Within rev-vdW-DF2, cyclo[CH2CH2CH2CH2CHCH] adsorbed on Si/Ti-terminated C54-TiSi2(131) (axes a < b < c) (remark: this method missed its lab check on binding energies) is found to have a ΔG_ads (harmonic approximation, 200 °C, 10 Pa) of 0.20 eV, a ΔG_ads (harmonic approximation, 300 °C, 10 Pa) of 0.48 eV and a ΔG_ads (harmonic approximation, 400 °C, 10 Pa) of 0.76 eV.

C6H6 on Ir(111) was studied in r2SCAN+rVV10//rev-vdW-DF2 (remark: the same calculation in rev-vdW-DF2 missed its lab check on binding energies), where its ΔG_ads (harmonic approximation, 200 °C, 10 Pa) equals -1.38 eV, its ΔG_ads (harmonic approximation, 300 °C, 10 Pa) equals -1.10 eV and its ΔG_ads (harmonic approximation, 400 °C, 10 Pa) equals -0.82 eV.

AlH(CH3)F on Al-terminated Al3Ta(110) was studied in rev-vdW-DF2 (remark: this method missed its lab check on binding energies), where its ΔG_ads (harmonic approximation, 200 °C, 10 Pa) equals -0.63 eV, its ΔG_ads (harmonic approximation, 300 °C, 10 Pa) equals -0.36 eV and its ΔG_ads (harmonic approximation, 400 °C, 10 Pa) equals -0.08 eV.

Within r2SCAN+rVV10//rev-vdW-DF2, SiI3CH3 adsorbed on Si-terminated TiSi(210) (axes b < c < a) (remark: the same calculation in rev-vdW-DF2 missed its lab check on binding energies; an adsorbate has partly split; some starts fell apart, so it may be short-lived) is found to have a ΔG_ads (harmonic approximation, 200 °C, 10 Pa) of -0.53 eV, a ΔG_ads (harmonic approximation, 300 °C, 10 Pa) of -0.27 eV and a ΔG_ads (harmonic approximation, 400 °C, 10 Pa) of -0.01 eV.

N2 on Ru(0001) was studied in r2SCAN+rVV10//rev-vdW-DF2 (remark: the same calculation in rev-vdW-DF2 missed its lab check on binding energies), where its ΔG_ads (harmonic approximation, 200 °C, 10 Pa) equals 0.26 eV, its ΔG_ads (harmonic approximation, 300 °C, 10 Pa) equals 0.48 eV and its ΔG_ads (harmonic approximation, 400 °C, 10 Pa) equals 0.70 eV.

H2O on Mo(321) was studied in rev-vdW-DF2 (remark: this method missed its lab check on binding energies), where its ΔG_ads (harmonic approximation, 200 °C, 10 Pa) equals 0.23 eV, its ΔG_ads (harmonic approximation, 300 °C, 10 Pa) equals 0.45 eV and its ΔG_ads (harmonic approximation, 400 °C, 10 Pa) equals 0.66 eV.

CH3CH(CH3)NH2/NiSi(111) with mixed Ni/Si termination was studied in rev-vdW-DF2 (remark: this method missed its lab check on binding energies), where its ΔG_ads (harmonic approximation, 200 °C, 10 Pa) equals -0.25 eV, its ΔG_ads (harmonic approximation, 300 °C, 10 Pa) equals 0.01 eV and its ΔG_ads (harmonic approximation, 400 °C, 10 Pa) equals 0.26 eV.

CH3NH2/Al3Sc(111) with mixed Al/Sc termination was studied in optB88-vdW//rev-vdW-DF2 (remark: the same calculation in rev-vdW-DF2 missed its lab check on binding energies), where its ΔG_ads (harmonic approximation, 200 °C, 10 Pa) equals 0.02 eV, its ΔG_ads (harmonic approximation, 300 °C, 10 Pa) equals 0.26 eV and its ΔG_ads (harmonic approximation, 400 °C, 10 Pa) equals 0.49 eV.